the gas-phase ligand exchange MoCl5 + BH3 → MoHCl4 + BH2Cl by CCSD(T)//ωB97X-D3(BJ) (remark: not checked against measurements) → enthalpy change of the reaction at 298 K -42.0 kJ/mol
gas-phase formation of Nb(SiH3)Cl4 and HCl from NbCl5 and SiH4 by silylation by PW6B95-D3(BJ)//ωB97X-D3(BJ) (remark: not checked against measurements) → enthalpy change of the reaction at 298 K 91.0 kJ/mol
oxygen-transfer redox reaction MoO3(g) + CO(g) → MoO2(g) + CO2(g) by PBE0-D3(BJ)//ωB97X-D3(BJ) (remark: the same calculation in ωB97M-V missed its lab check on transition metals' reaction enthalpies) → enthalpy change of the reaction at 298 K -2.6 kJ/mol
bimolecular gas-phase exchange SiCl4 + AlH3 → SiHCl3 + AlH2Cl by ωB97M-V//ωB97X-D3(BJ) (remark: not checked against measurements) → enthalpy change of the reaction at 298 K -75.0 kJ/mol, reaction Gibbs energy ΔrG at 100 °C and 1 bar -85.7 kJ/mol, reaction Gibbs energy ΔrG at 200 °C and 1 bar -88.5 kJ/mol, reaction Gibbs energy ΔrG at 300 °C and 1 bar -91.3 kJ/mol, reaction Gibbs energy ΔrG at 400 °C and 1 bar -94.0 kJ/mol
gas-phase reaction ZrMe4 + H2O → ZrMe3(OH) + CH4 by ωB97M-V//PBE0-D3(BJ) (remark: not checked against measurements) → reaction enthalpy ΔHr at T = 298 K -189.0 kJ/mol, Gibbs free energy of reaction at 298 K and 1 bar -192 kJ/mol, Gibbs free energy of reaction at 500 K and 1 bar -193 kJ/mol, Gibbs free energy of reaction at 700 K and 1 bar -195 kJ/mol
the gas-phase ligand exchange Hf(N(CH3)2)4 + BH3 → HfH(N(CH3)2)3 + BH2N(CH3)2 by PW6B95-D3(BJ)//ωB97X-D3(BJ) (remark: not checked against measurements) → enthalpy change of the reaction at 298 K -78.9 kJ/mol
addition channel of the gas-phase RuO4 + HI reaction leading to RuO3(OH)I by PW6B95-D3(BJ)//ωB97X-D3(BJ) (remark: not checked against measurements; a species has a lower, rearranged form) → enthalpy change of the reaction at 298 K 53.1 kJ/mol
the gas-phase protolysis GaF3 + HCl → GaClF2 + HF by PW6B95-D3(BJ)//ωB97X-D3(BJ) → enthalpy change of the reaction at 298 K -34.4 kJ/mol
gas-phase reaction InBr3 + H2O → InBr2(OH) + HBr by CCSD(T)//PBE0-D3(BJ) (remark: not checked against measurements) → reaction enthalpy ΔHr at T = 298 K 97.8 kJ/mol
bimolecular gas-phase exchange Ga(CH3)3 + SiH2I2 → Ga(CH3)2I + SiH2ICH3 by r2SCAN-D4//ωB97X-D3(BJ) (remark: not checked against measurements) → enthalpy change of the reaction at 298 K -90.2 kJ/mol
gas-phase reaction SiMe3(NEtMe) → SiHMe3 + MeN=CHMe by CCSD(T)//PBE0-D3(BJ) (remark: not checked against measurements) → reaction enthalpy ΔHr at T = 298 K 126.6 kJ/mol
gas-phase reaction Ru(cyclo[CHCHCHCHN])(EtCp) + SiF(OSiH3)3 → Ru(EtCp)F + Si(OSiH3)3(cyclo[NCHCHCHCH]), second reactant: a molecular model of a fluoride; surface modeled: silica by PW6B95-D3(BJ)//ωB97X-D3(BJ) (remark: not checked against measurements) → enthalpy change of the reaction at 298 K 240.0 kJ/mol
the gas-phase reaction Mn(acac)2 + H2O → Mn(OH)(acac) + Hacac, acac: acetylacetonato by ωB97M(2)//PBE0-D3(BJ) (remark: not checked against measurements) → reaction enthalpy ΔHr at T = 298 K 108.7 kJ/mol
the gas-phase ligand exchange Rh(CH2CHCH2)(CO)2 + Si2H6 → RhH(CO)2 + CH2CHCH2SiH2SiH3 by ωB97M-V//ωB97X-D3(BJ) (remark: not checked against measurements) → enthalpy change of the reaction at 298 K 110.7 kJ/mol, reaction Gibbs energy ΔrG at 100 °C and 1 bar 93.6 kJ/mol, reaction Gibbs energy ΔrG at 200 °C and 1 bar 89.3 kJ/mol, reaction Gibbs energy ΔrG at 300 °C and 1 bar 85.0 kJ/mol, reaction Gibbs energy ΔrG at 400 °C and 1 bar 80.8 kJ/mol
gas-phase reaction Al(EtCp)(CH3)2 → Al(EtCp) + C2H6 by ωB97M(2)//PBE0-D3(BJ) (remark: not checked against measurements) → reaction enthalpy ΔrH at T = 298 K 43.1 kJ/mol
the gas-phase reaction Al(N(CH3)2)(C2H5)2 → Al(N(CH3)2)(C2H5)(CH2) + CH3 by RPBE//PBE0-D3(BJ) (remark: not checked against measurements) → reaction enthalpy ΔrH at T = 298 K 304.1 kJ/mol
gas-phase reaction Al(MeCp)(CH3)2 → Al(MeCp)(CH3) + CH3 by r2SCAN+rVV10//PBE0-D3(BJ) (remark: not checked against measurements) → reaction enthalpy ΔrH at T = 298 K 297.1 kJ/mol
gas-phase reaction SbH2(NMe2) → SbH3 + MeN=CH2 by CCSD(T)//PBE0-D3(BJ) (remark: not checked against measurements) → reaction enthalpy ΔHr at T = 298 K 69.7 kJ/mol
the gas-phase protolysis WH2Cp2 + N2H4 → WH2(NH2NH)Cp + CpH by ωB97M-V//ωB97X-D3(BJ) (remark: this method missed its lab check on transition metals' reaction enthalpies) → enthalpy change of the reaction at 298 K 130.1 kJ/mol, reaction Gibbs energy ΔrG at 100 °C and 1 bar 118.9 kJ/mol, reaction Gibbs energy ΔrG at 200 °C and 1 bar 115.5 kJ/mol, reaction Gibbs energy ΔrG at 300 °C and 1 bar 112.0 kJ/mol, reaction Gibbs energy ΔrG at 400 °C and 1 bar 108.5 kJ/mol
gas-phase reaction Al(CH3CH(CH3)O)(CH3)2 → Al(CH3)3 + CH3CHO by rev-vdW-DF2//PBE0-D3(BJ) (remark: not checked against measurements) → reaction enthalpy ΔrH at T = 298 K 171.4 kJ/mol
the gas-phase reaction AlMe2(OEt) → AlHMe2 + MeCHO by r2SCAN-D4//PBE0-D3(BJ) (remark: not checked against measurements) → reaction enthalpy ΔHr at T = 298 K 205.6 kJ/mol
the gas-phase reaction Si(NHiPr)(OMe)3 → Si(NH2)(OMe)3 + propene by PBE0-D3(BJ) (remark: not checked against measurements) → reaction enthalpy ΔHr at T = 298 K 78.5 kJ/mol, reaction entropy at 298 K and 1 bar 185 J/(mol K)
formation of SiHCl2 and SiCl4 from SiHCl3 and SiCl3 via gas-phase abstraction by ωB97M-V//ωB97X-D3(BJ) → enthalpy change of the reaction at 298 K 4.3 kJ/mol, reaction Gibbs energy ΔrG at 100 °C and 1 bar 6.6 kJ/mol, reaction Gibbs energy ΔrG at 200 °C and 1 bar 7.2 kJ/mol, reaction Gibbs energy ΔrG at 300 °C and 1 bar 7.8 kJ/mol, reaction Gibbs energy ΔrG at 400 °C and 1 bar 8.3 kJ/mol
the gas-phase protolysis Ir(MeCp)(chd) + CH3OH → Ir(CH3O)(chd) + MeCpH, MeCpH: 1-methylcyclopentadiene, chd: 1,3-cyclohexadiene by PW6B95-D3(BJ)//ωB97X-D3(BJ) (remark: the same calculation in ωB97M-V missed its lab check on transition metals' reaction enthalpies) → enthalpy change of the reaction at 298 K 172.5 kJ/mol